DFT (r2SCAN) gives ZrFe3Co3Ga6 (P-1, #2) an electrons per atom (filled shells, Ga 4s) of 1.2, a band centre from the Fermi level (filled shells, Ga 4s) of -6.93 eV, an electrons per atom (filled shells, Ga 4p) of 2.4 and a band centre from the Fermi level (filled shells, Ga 4p) of -3.84 eV.

DFT (r2SCAN) predicts that ordered Mg1.5Hg1.5Pd (P-62m, #189) has a colour CIELAB (L*) of 91, a colour CIELAB (a*) of 1, a colour CIELAB (b*) of 5 and a colour CIELAB (C*) of 5.

DFT (r2SCAN) gives Sc4CuAuC2 (P-6m2) a resistivity times mean free path along worst axis of 32.4 ×10⁻¹⁶ Ω m² and a spin polarisation of current of 17 %.

DFT (r2SCAN) gives TiRhIr (P63/mmc, #194) (remark: metallic, and in good metals electrons carry most of the heat) a bulk over shear modulus of 2.71, a longitudinal sound speed of 5.42 km/s, a transverse sound speed of 2.69 km/s, a mean sound speed of 3.02 km/s, a Debye temperature of 371 K and a minimum lattice thermal conductivity of 1.0 W/(m K).

DFT (r2SCAN) predicts that Mg2Ni3P (P63/mmc, #194) has an energy of formation of -0.49 eV/atom.

DFT (r2SCAN) predicts that LaRuPdSi2 (I-4m2, #119) has an electrons per atom (filled shells, La 5d) of 2.2, a band centre from the Fermi level (filled shells, La 5d) of -2.87 eV, an electrons per atom (filled shells, La 4f) of 0.2, a band centre from the Fermi level (filled shells, La 4f) of -2.21 eV, an electrons per atom (filled shells, Ru 4d) of 7.5 and a band centre from the Fermi level (filled shells, Ru 4d) of -2.68 eV.

hybrid DFT (HSE06) gives Ca2CmSbO6 (Pc, #7) a calculated least direct gap of 5.32 eV and a calculated band gap with spin-orbit coupling of 4.61 eV.

r2SCAN+rVV10 predicts that NaBi2PaS6 (R3, #146) has a calculated least direct gap of 1.89 eV and a calculated band gap with spin-orbit coupling of 1.22 eV.